Within r2SCAN+rVV10, La$_{2}$SbTe$_{3}$ [P4/nmm, tetragonal] is found to have a G of 30 GPa and a Young's modulus E of 76.8 GPa.

Sr$_{2}$(CN$_{2}$)Cl$_{2}$ [C2/m, monoclinic] was studied in diffusion Monte Carlo on cohesion (with LDA's fixed nodes, against r2SCAN), where its change in cohesive energy on going from DFT to diffusion QMC equals -0.03 eV/atom.